Calculated properties

When K<sub>2</sub>Mg<sub>2</sub>Se<sub>2</sub>S (C2/m, no. 12) is calculated with r2SCAN+rVV10 shifted to the HSE06 gap, the long-wavelength refractive index is 1.96, the ion-clamped dielectric constant is 3.85, the optical constant n at 589 nm is 2.03, the Δn (long-wavelength limit) is 0.014, the birefringence (λ = 589 nm) is 0.017 and the Abbe value is 19.